Simulation summary

compound & space group & method & ΔH$_f$ [eV atom⁻¹] \\
\hline
InGaS$_3$ & R3m & r2SCAN+D3(BJ) & -0.73 \\
Ca$_4$HgPb$_2$ & R$\bar{3}$m & SevenNet-l3i5 (machine-learned potential) & -0.56 \\